Calculated properties

formula	space group	functional	result
calcium gold germanide (CaAu2Ge2)	I4/mmm	r2SCAN	nearest-neighbour Ge–Ge distance 2.43 Å; minimum gold–germanium bond distance d_min 2.61 Å; minimum calcium–germanium bond distance d_min 3.37 Å
Ge2SiSe6	C2/c	r²SCAN+rVV10	distance to the convex hull 51 meV/atom; crystal binding energy relative to isolated atoms 3.56 eV per atom; mass per unit volume 4.48 g/cm³
MgGa5	Cm	r2SCAN	nearest-neighbour Ga–Ga distance 2.76 Å; minimum magnesium–gallium bond distance d_min 2.84 Å
barium gallium fluoride (BaGaF5)	P2_12_12_1	r2SCAN	me* (DOS) 0.58 m₀; effective density of states for electrons at T = 300 K 1.1e+19 cm^-3; splitting between the lowest and second-lowest conduction bands 0.44 eV; mh 18 m₀; mdh* 21 m₀; effective density of states in the valence band at 300 K 2.3e+21 cm^-3